silicon (space group Fd-3m) with a substitutional selenium concentration of 1.5×10²¹ atoms/cm³ (3.12 at.%), periodic neutral impurities, r2SCAN lattice of the undoped host / r²SCAN / average linear lattice expansion if the cell were free to relax: 0.213 % / ratio of linear lattice strain to dopant concentration, ε/N: 1.37 Å^3